Compound, Space group, System, Theory, Remark, Result, lab value
Cs4Si2AsP3, Cm, -, r²SCAN+D4, -, average high-frequency dielectric constant 5.200; long-wavelength index of refraction (isotropic average) 2.280, -
Mg2SiO4, Fd-3m, -, r²SCAN+D3(BJ), -, average high-frequency dielectric constant 2.898; long-wavelength index of refraction (isotropic average) 1.702; birefringence (ne − no) 0.000, "Mg2SiO4 (forsterite): refractive index 1.67 (at 589 nm, single value for birefringent crystal); Mg2SiO4 (forsterite, Pnma): size of the birefringence 0.035 (at 589 nm, gamma minus alpha)"
Cs2ScAlTe4, C2, -, DFT-PBEsol, -, average high-frequency dielectric constant 5.090; long-wavelength index of refraction (isotropic average) 2.256, -
LiAgIn2S4, I-4, -, DFT-PBEsol, doubtful, average high-frequency dielectric constant 6.358; long-wavelength index of refraction (isotropic average) 2.521, -
MgZnCd2Te4, Cm, "(010) in-plane biaxial strain of +3%, no out-of-plane cell relaxation", DFT-r2SCAN, doubtful, average high-frequency dielectric constant 6.952; long-wavelength index of refraction (isotropic average) 2.637, -
LaLuCu2O2Se2, P4mm, +2% (100) biaxial strain, DFT-PBEsol, doubtful, average high-frequency dielectric constant 8.628; long-wavelength index of refraction (isotropic average) 2.937, -
CsBaSb, P4/nmm, -, HLE16, -, average high-frequency dielectric constant 4.777; long-wavelength index of refraction (isotropic average) 2.186, -
Cs2Rb2AuBr3, Cmmm, -, DFT-r2SCAN, -, average high-frequency dielectric constant 2.683; long-wavelength index of refraction (isotropic average) 1.638, -
Al2SeS, R3m, -, GAM, -, average high-frequency dielectric constant 5.849; long-wavelength index of refraction (isotropic average) 2.418; birefringence (ne − no) -0.352, -
CsVOBrCl3, P1, +2% biaxial strain in the (100) plane, DFT-r2SCAN, doubtful, average high-frequency dielectric constant 3.192; long-wavelength index of refraction (isotropic average) 1.787, -
Ba2H2Br3Cl, Pm, -, DFT-PBEsol, -, average high-frequency dielectric constant 3.426; long-wavelength index of refraction (isotropic average) 1.851, -
SrAg6F8, R-3, -, DFT-PBEsol, doubtful, average high-frequency dielectric constant 4.170; long-wavelength index of refraction (isotropic average) 2.042, -
Al4S2TeSe3, P1, -, DFT-PBEsol, -, average high-frequency dielectric constant 6.106; long-wavelength index of refraction (isotropic average) 2.471, -
LaBiO2Se, I4mm, in the LaBiO2Te lattice, DFT-r2SCAN, doubtful: two programs disagree under PBEsol, average high-frequency dielectric constant 7.585; long-wavelength index of refraction (isotropic average) 2.754, -
Al5P2AsSb2, I-4m2, -, DFT-PBEsol, doubtful, average high-frequency dielectric constant 10.17; long-wavelength index of refraction (isotropic average) 3.189, -
KRbCdZn2Se4, Cm, -, r²SCAN+D4, -, average high-frequency dielectric constant 5.055; long-wavelength index of refraction (isotropic average) 2.248, -